[PBE+D3(BJ)] 2H-tungsten diselenide, +2.4% biaxial strain in the (0001) plane, other dimensions held (remark: doubtful): mean electronic relative permittivity = 13.13
[SevenNet-l3i5 (machine-learned potential)] EuAl4 (I4/mmm) (remark: without LO-TO splitting): highest zone-center phonon frequency = 355 cm⁻¹